First-principles data

MeOH adsorbed on amorphous Al2O3 with 7.2 OH per nm², coverage 0.90 per nm², intact by HSE06-D3//r2SCAN+rVV10 (remark: not checked against measurements; one small patch, and a learned potential made the glass; the surface is metastable, as it has a lower form) → adsorption energy (negative if bound) -1.01 eV